Calculated properties

Task: estimate the PBE0-D3(BJ)//ωB97X-D3(BJ) result for the gas-phase dissociative electron attachment e⁻ + ZnEtF → ZnEt⁻ + F (remark: not checked against measurements).
Answer: 0 K thermochemical threshold energy 4.60 eV

Q: What does a mean-field microkinetic model on optB88-vdW//rev-vdW-DF2 (worse than guessing on published processes) give for Ir growth on Ir(111) by thermal ALD, half-cycle A: IrH(CO)4, half-cycle B: N2O (doses: 10 Pa for 2 s then 100 Pa for 10 s, with 5 s purges) (remark: this model missed its lab check; the model has no sink for the precursor's carbon, so any that stays limits growth; unlimited, CVD-like growth from an endless supply of gas)?
A: The net Ir loading per cycle at T = 100 °C is 7.9 atoms/nm², the net Ir loading per cycle at T = 200 °C is 3100 atoms/nm² and the net Ir loading per cycle at T = 300 °C is 130000 atoms/nm².

Q: What does r2SCAN+rVV10 give for GeH4 adsorbed at the bare (101) facet of anatase-phase TiO2 (coverage 0.86 × 10¹⁴ cm⁻², molecular state) (remark: not checked against measurements)?
A: The E_ads (negative for stable adsorption) is -0.34 eV.

Q: What does r2SCAN-D4//PBE0-D3(BJ) give for the gas-phase reaction MoCp2H2 → MoCpH2 + Cp (remark: not checked against measurements; a ground state's spin is unsure)?
A: The bond dissociation energy at 298 K (as an enthalpy) is 470.8 kJ mol⁻¹.